1. Rb2CdSe2O6 (R-3m), Sb substituting for Se, 1 in 6: r2SCAN+rVV10 net spin moment of the cell 1 μB, largest spin moment on one atom 0.181 μB
2. Ca6FeN5 (P6_3/mcm), neutral fluorine interstitial, 24-atom cell: HSE06 hybrid DFT net spin moment of the cell 5 μB, largest spin moment on one atom 2.548 μB
3. Ca2BeN2 (I4/mmm), O substituting for N, 1 in 10: r2SCAN meta-GGA (remark: doubtful) net spin moment of the cell 0.291 μB, largest spin moment on one atom 0.008 μB
4. CsCuBr3 (I4/mmm), neutral copper monovacancy (4-fold site), 30-atom cell: DFT (PBEsol) (remark: doubtful: the moment doesn't fit the electron count, so bands are partly filled on this k-mesh) net spin moment of the cell 1.21 μB, largest spin moment on one atom 0.303 μB
5. NaTaN2 (I-42d), neutral nitrogen monovacancy, 32-atom cell: r2SCAN meta-GGA net spin moment of the cell 1 μB, largest spin moment on one atom 0.084 μB
6. Ga4N3P (Pm), C substituting for N (site 3 of 3), 1 in 12: HSE06 hybrid DFT (remark: doubtful) net spin moment of the cell 0.000 μB, largest spin moment on one atom 0.000 μB
7. cotunnite HfO2 (Pnma), sodium incorporated on the hafnium sublattice, 1 in 8: r2SCAN meta-GGA net spin moment of the cell 3 μB, largest spin moment on one atom 0.697 μB
8. Rb2LiInF6 (Fm-3m), strontium incorporated on the rubidium sublattice, 1 in 8: PBEsol+D3(BJ) (remark: doubtful) net spin moment of the cell 0.000 μB, largest spin moment on one atom 0.000 μB